Simulation summary

With r2SCAN meta-GGA, we obtain for the neutral point defect V_As in In3AsS2 (No. 71) (30-atom cell) a density of states within about 0.4 eV of the Fermi energy of 0.238 states/eV per atom.
With MS-B86bl, we obtain for W2NbS3Se3 (No. 156) a density of states within about 0.4 eV of the Fermi energy of 0.258 states/eV per atom.
With WC, we obtain for TcCaBa2O6 (No. 87) a density of states within about 0.4 eV of the Fermi energy of 0.508 states/eV per atom.
With DFT (PBEsol), we obtain for Rh9TaSc2 (No. 123) a density of states within about 0.4 eV of the Fermi energy of 0.904 states/eV per atom.
With DFT (PBEsol), we obtain for the neutral point defect V_Ga in GaInNAs (No. 25) (32-atom cell) a density of states within about 0.4 eV of the Fermi energy of 0.158 states/eV per atom.
Calculations on the point defect Sb_Si (8-fold site) in Ni4CaSi6 (No. 121) (1 in 18) with DFT (PBEsol) yield a density of states within about 0.4 eV of the Fermi energy of 0.375 states/eV per atom.
Calculations on the point defect Te_P in rock-salt ScP (1 in 27) with DFT-LDA yield a density of states within about 0.4 eV of the Fermi energy of 0.156 states/eV per atom.
Calculations on the point defect Sn_Al (site 4 of 5) in Al5InP3As3 (No. 156) (6.67% Sn) with HSE06 hybrid DFT yield a density of states within about 0.4 eV of the Fermi energy of 0.164 states/eV per atom.
Calculations on GaCo3C (No. 221) with r²SCAN+SOC yield a density of states within about 0.4 eV of the Fermi energy of 0.724 states/eV per atom.
Calculations on CrTiAs (No. 189) with HSE12 yield a density of states within about 0.4 eV of the Fermi energy of 0.399 states/eV per atom.
Calculations on the point defect Bi_Se (next to 3 Mo) in MoNbS3Se (No. 8) (1 in 6) with r²SCAN+rVV10 yield a density of states within about 0.4 eV of the Fermi energy of 0.370 states/eV per atom, a spin polarization near the Fermi level of -1.35 % and a maximum local spin moment of 0.268 Bohr magnetons.
With optB88-vdW, we obtain for the point defect Lu_Ta (site 2 of 2) in 4H(b)-TaSe2 (1 in 12) a density of states within about 0.4 eV of the Fermi energy of 0.530 states/eV per atom.